Computed values

a learned potential, which relaxed it where DFT didn't predicts that Ir2RuSi2Y (space group Cmmm, No. 65) has an equilibrium volume predicted by a machine-learned interatomic potential of 15.85 A^3/atom, a MLIP formation energy of the MLIP-relaxed structure of -0.854 eV per atom and an energy above hull after MLIP-only relaxation of 82 meV per atom.